DFT results

Formula & Case & Method & Remark & s contribution to the local spin moment in the PAW sphere [electrons] & on-site p spin magnetisation within the PAW radius [electrons] & Local d spin magnetization in the PAW sphere [electrons] \\
\hline
low-density a-InGaZnO4 model with ρ = 5.24 g·cm⁻³ & In atom (neighbours O at 2.08, 2.16, 2.17 and 2.20 Å; nearest metal In at 2.93 Å; 2.22 Å from the defect) with the most spin in its sphere at an O vacancy (charge +1; the missing O was bonded to 1 In and 2 Zn; nearest metals Zn at 2.0 Å, In at 2.2 Å, Zn at 2.9 Å, Ga at 3.1 Å and Ga at 3.3 Å) & r2SCAN & a learned potential made the glass; it may ionize in a larger cell; this form is never the stable one in HSE06 & 0.110 & 0.040 & 0.004 \\